First-principles data

Calculations on BaSr2Ru3O9 [Cmmm] (-3% biaxial strain in the (100) plane) with DFT-PBE yield a DOS near E_F (about ±0.4 eV) of 0.585 states/eV per atom, an electron spin polarization in an energy window around E_F of -2.46 %, a strain energy of 21.88 meV atom⁻¹ and an average in-plane stress (tensile positive) of -9.290 GPa.

Calculations on ZrI5 (zirconium iodide) [Cmcm] with r²SCAN+SOC yield a DOS near E_F (about ±0.4 eV) of 0.452 states/eV per atom.

With SCAN, we obtain for Ti3V2Ge3 (titanium vanadium germanide) [P6_3/mcm] a DOS near E_F (about ±0.4 eV) of 0.671 states/eV per atom.

With DFT-PBEsol, we obtain for ordered Ge1.5Si0.5C [P6_3/mmc] a DOS near E_F (about ±0.4 eV) of 0.273 states/eV per atom.

Calculations on V12AlSn3 intermetallic [Pmmm] (biaxial ε_∥ = +2.25%, (100) plane) with SCAN yield a DOS near E_F (about ±0.4 eV) of 1.134 states/eV per atom.

Calculations on Ti2NbVO8 (titanium niobium vanadium oxide) [Pmmm] (under biaxial strain of -1.5% in the (001) plane, other dimensions fixed) with DFT-PBE yield a DOS near E_F (about ±0.4 eV) of 0.408 states/eV per atom, an electron spin polarization in an energy window around E_F of 57.81 %, a highest spin magnetic moment among all atomic sites of 1.035 μ_B, a strain energy of 9.467 meV atom⁻¹ and an average in-plane stress (tensile positive) of -9.357 GPa.

With PBE+D3(BJ), we obtain for Nb2S3Se [P3m1] (P3m1 order with 20% unlike pairs) (remark: doubtful) a DOS near E_F (about ±0.4 eV) of 0.682 states/eV per atom.

Calculations on Ge5Si6C5 [Cm] with DFT-PBE yield a DOS near E_F (about ±0.4 eV) of 0.125 states/eV per atom.

Calculations on ZnFeSe2 (zinc iron selenide) [P-4m2] (-1% strain applied along the [001] axis) with rev-vdW-DF2 (remark: doubtful) yield a DOS near E_F (about ±0.4 eV) of 0.748 states/eV per atom.

Calculations on Ti2NbN3 (titanium niobium nitride) [Pmmm] (shear strain of +2.25% between the [001] and [010] directions) with DFT-r2SCAN yield a DOS near E_F (about ±0.4 eV) of 0.428 states/eV per atom, a strain energy of 2.286 meV atom⁻¹ and a τ of 3.234 GPa.

With PBE+SOC, we obtain for C1 Hf1 N2 Ti2 [P3m1] a DOS near E_F (about ±0.4 eV) of 0.342 states/eV per atom.

Calculations on ordered Hf0.75Zr0.25Se0.75S0.25Te [Cm] (uniaxial ε_[010] = +1.6%, ε_⊥ = 0) with DFT (LDA) yield a DOS near E_F (about ±0.4 eV) of 0.225 states/eV per atom.

Calculations on Nb2AsP [Cm] with revPBE yield a DOS near E_F (about ±0.4 eV) of 0.295 states/eV per atom.

With DFT-PBEsol, we obtain for TiFeO4 (titanium iron oxide) [C222] (uniaxial ε_[110] = +1.5%, ε_⊥ = 0) a DOS near E_F (about ±0.4 eV) of 0.409 states/eV per atom, a highest spin magnetic moment among all atomic sites of 2.169 μ_B, a strain energy of 1.598 meV atom⁻¹ and a tension-positive uniaxial stress of 3.829 GPa.

With AM05, we obtain for TaMo3 intermetallic [Pmma] a DOS near E_F (about ±0.4 eV) of 0.494 states/eV per atom.

With DFT-PBEsol, we obtain for Ag2CoSn intermetallic [Pm] (in the ferromagnetic phase) a DOS near E_F (about ±0.4 eV) of 0.771 states/eV per atom, an electron spin polarization in an energy window around E_F of -54.24 % and a highest spin magnetic moment among all atomic sites of 1.399 μ_B.

Calculations on ZrTa3Nb4N8 (zirconium tantalum niobium nitride) [P3m1] with MS2 yield a DOS near E_F (about ±0.4 eV) of 0.224 states/eV per atom.

With LDA+U, we obtain for ordered VW0.5Mo0.5Se4 [P-6m2] a DOS near E_F (about ±0.4 eV) of 0.163 states/eV per atom, an electron spin polarization in an energy window around E_F of 36.24 % and a highest spin magnetic moment among all atomic sites of 1.292 μ_B.

Calculations on NbSn3Te8 (niobium tin telluride) [P-6m2] with PBE+D3(BJ) yield a DOS near E_F (about ±0.4 eV) of 0.632 states/eV per atom.

Calculations on Ru2P [Pnma] (+0.5% biaxial strain in the (001) plane) with DFT-PBEsol yield a DOS near E_F (about ±0.4 eV) of 0.915 states/eV per atom, a strain energy of 0.858 meV atom⁻¹ and an average in-plane stress (tensile positive) of 1.721 GPa.

With rVV10, we obtain for Ga1 In1 N1 Sb1 [P3m1] (at 1.5 GPa) a DOS near E_F (about ±0.4 eV) of 0.287 states/eV per atom.

With DFT-r2SCAN, we obtain for Ta2W3VC6 (tantalum tungsten vanadium carbide) [Cm] a DOS near E_F (about ±0.4 eV) of 0.496 states/eV per atom.

Calculations on K3TaBi2O9 (potassium tantalum bismuth oxide) [P4/mmm] with DFT-r2SCAN (remark: doubtful) yield a DOS near E_F (about ±0.4 eV) of 0.123 states/eV per atom.

With DFT-PBE, we obtain for NbWV2O8 (niobium tungsten vanadium oxide) [P2/m] (+0.75% strain applied along the [100] axis) a DOS near E_F (about ±0.4 eV) of 0.493 states/eV per atom, an electron spin polarization in an energy window around E_F of 68.80 %, a highest spin magnetic moment among all atomic sites of 1.630 μ_B, a strain energy of 0.259 meV atom⁻¹ and a tension-positive uniaxial stress of 1.168 GPa.

With DFT-r2SCAN, we obtain for In3Cu5O4 (indium copper oxide) [C2/m] (at 5 GPa) a DOS near E_F (about ±0.4 eV) of 0.124 states/eV per atom.

With DFT (LDA), we obtain for Se2 Ta1 Te2 W1 [P3m1] (biaxial ε_∥ = -0.75%, (0001) plane) (remark: doubtful) a DOS near E_F (about ±0.4 eV) of 0.480 states/eV per atom.

Calculations on LiFeNbO4 (lithium iron niobium oxide) [Imma] (opposite spins on successive (110) layers) with DFT-PBE yield a DOS near E_F (about ±0.4 eV) of 0.396 states/eV per atom, a highest spin magnetic moment among all atomic sites of 3.565 μ_B and an E − E_FM (reference started ferromagnetic) of 52.65 meV per Fe atom.

Calculations on ZrTi2N3 [C2/c] with LAK yield a DOS near E_F (about ±0.4 eV) of 0.426 states/eV per atom.

With r²SCAN+rVV10, we obtain for ordered Si3.5Ge0.5C3 [R3m] (at 4 GPa) (remark: doubtful: the k-mesh, or the interpolation on it, may be too coarse) a DOS near E_F (about ±0.4 eV) of 0.117 states/eV per atom.

With LDA (VWN), we obtain for ordered Sn0.75Si0.25Te2 [P-3m1] a DOS near E_F (about ±0.4 eV) of 0.554 states/eV per atom.

With DFT-r2SCAN, we obtain for F5 O7 V6 [Amm2] (Amm2 site ordering, fraction of unlike pairs = 62%) a DOS near E_F (about ±0.4 eV) of 0.364 states/eV per atom, an electron spin polarization in an energy window around E_F of 100 % and a highest spin magnetic moment among all atomic sites of 1.620 μ_B.

Calculations on Nb3ZrO8 (niobium zirconium oxide) [Cmmm] (biaxial ε_∥ = +3.6%, (010) plane) with DFT-PBEsol (remark: doubtful: the average over energy may be far from the value at the Fermi level itself, and can even change the other way) yield a DOS near E_F (about ±0.4 eV) of 0.802 states/eV per atom.